First-principles data

Sc5Ga2Sb (001) surface (I4/mcm) / r2SCAN+rVV10 / work function: 3.91 eV
CdS (P6_3mc), temperature: 300, mass of: Cd, mass: 65.4 / Boltzmann equation in the hybrid HSE06, with Cd's mass set to 65.4 / mean lattice thermal conductivity at 300 K by the Boltzmann equation in HSE06, with one element's mass changed: 14.30 W/(m K) / lattice thermal conductivity in its best direction at 300 K by the Boltzmann equation in HSE06, with one element's mass changed: 15.35 W/(m K) / lattice thermal conductivity in its worst direction at 300 K by the Boltzmann equation in HSE06, with one element's mass changed: 12.21 W/(m K) / ratio of the best direction's lattice thermal conductivity to the worst's at 300 K by the Boltzmann equation in HSE06, with one element's mass changed: 1.26 / mean lattice thermal conductivity with one isotope of each element at 300 K by the Boltzmann equation in HSE06, with one element's mass changed: 14.86 W/(m K) / mean width of the phonons, as a share of their frequency, at 300 K by the Boltzmann equation in HSE06, with one element's mass changed: 1.78 %